compound	case	method	remark	apparent activation energy relative to the gas-phase reactant [eV]
CH3OH* → CH2OH* + H* on Ru(10-15) at a TMM precoverage of 2.2 nm⁻²	1.35 nm² cell, tmm: trimethylenemethane	optB88-vdW//rev-vdW-DF2	the same calculation in rev-vdW-DF2 missed its lab check on clean surfaces' barriers; the layer has a lower arrangement that the search missed; the barrier may be far too high, as the path may not begin at the reactant's lowest pose; counts from the reactant's rearranged layer; the top may be too high, as its layer is in a higher form than the reactant's; the search may have missed a lower arrangement of the layer; any barrier to entering the layer is left out	-0.14
transfer of one hydrogen atom from CH3CH(CH3)OH* to the surface, leaving CH3C(CH3)OH*, on Mo(110) initially covered with 2.3 Cp rings/nm²	A = 1.75 nm²	RPBE//rev-vdW-DF2	any barrier to entering the layer is left out	1.68